Ga2AlPSb2 (space group Imm2) by HSE → electron effective mass 0.10 electron masses
Cd3Zn3S2Te4 (space group Cm) by r²SCAN → hole mass (harmonic mean over directions) 0.270 m_e
Ba2Zn3Sn (space group Pmm2) by HSE → theoretical band gap 0.00 eV
ScSeF (space group P4/nmm) by GGA-PBEsol → elastic constant C13 73.97 GPa, elastic constant C33 175.7 GPa, elastic constant C44 52.99 GPa, Poisson's ratio (Hill average) 0.284, longitudinal speed of sound in a polycrystal 5.930 km/s, transverse speed of sound in a polycrystal 3.259 km/s
SrPdZn3 (space group I4mm) by GGA-PBEsol → theoretical band gap 0.00 eV
Ba2VO4 (space group I4/mmm), +3% biaxial strain in the (100) plane, other dimensions held by optB86b-vdW+U → largest spin moment on one atom 0.992 μB
ZrV3B8 (space group P6/mmm) by GGA-PBEsol → phonon-limited resistivity at 300 K 10.1 μΩ cm
KHI2 (space group I4/mcm) by MACE-MPA-0 (machine-learned potential) → elastic constant C11 21.36 GPa, elastic constant C12 13.33 GPa, elastic constant C13 4.68 GPa, elastic constant C33 8.70 GPa, elastic constant C44 0.03 GPa
RbCdInBr6 (space group P312) by LDA → electron effective mass 0.45 electron masses
Ta2CN (space group Cmc2_1) by GGA-PBEsol → formation energy -0.83 eV per atom
Na2CaSnBr6 (space group R3) by r²SCAN → electron effective mass 1.29 electron masses
BaAg2Ga2 (space group I4/mmm) by WC → elastic constant C33 89.85 GPa, elastic constant C44 24.08 GPa, Poisson's ratio (Hill average) 0.341, longitudinal speed of sound in a polycrystal 3.562 km/s, transverse speed of sound in a polycrystal 1.750 km/s, elastic Debye temperature 206.0 K
N2S3O2 (space group C2/c) by HSE06+D3(BJ) → theoretical smallest direct gap 2.546 eV
CdHgZnTe3 (space group Cm) by GGA-PBEsol (remark: doubtful: the gap is so narrow that the bands may be inverted) → hole mass (harmonic mean over directions) 0.068 m_e
SrTiF5 (space group C2/c) by LDA → magnetic moment 0.14 μB per atom
Al2SSe2 (space group Imm2) by MN12-SX → theoretical smallest direct gap 3.327 eV
Ta2PdAu3 (space group P4mm) by r2SCAN+SOC → volume 16.8 Å³ per atom
ordered In0.4Sc0.6N (space group C2/m) by r²SCAN → mean distance from N to its 6 nearest neighbours 2.283 Å
phi-AgIn2 (space group I4/mcm), -4.5% biaxial strain in the (110) plane, other dimensions held by HISS (remark: without LO-TO splitting) → highest zone-center phonon 237 cm⁻¹
GaBAs2 (space group P-4m2), at 3 GPa by r²SCAN → lattice constant a 3.625 Å, lattice constant c 5.317 Å, density 5.477 g/cm³, mean distance to the nearest neighbour 2.196 Å, shortest distance from B to its first shell of neighbours 2.139 Å, longest distance from B to its first shell of neighbours 2.139 Å
Mg2Ge3S3Se2 (space group R-3m) by GGA-PBEsol (remark: doubtful) → mean electronic relative permittivity 15.39, long-wavelength refractive index (mean over directions) 3.924
Au3Ag2 (space group I4/mmm) by HSE (remark: doubtful) → density of states within about 0.2 eV of the Fermi level 0.192 states/eV per atom
AgTlGeF6 (space group P312), -1.5% biaxial strain in the (0001) plane by SevenNet-0 (machine-learned potential) → volume 18.9 Å³ per atom
aluminium thiophosphate (AlPS4) (space group I-4) by MACE-MPA-0 (machine-learned potential) → shear modulus (Hill average) 15.94 GPa, Young's modulus (Hill average) 39.24 GPa, elastic constant C11 46.27 GPa, elastic constant C12 1.55 GPa, elastic constant C13 21.39 GPa, elastic constant C33 43.12 GPa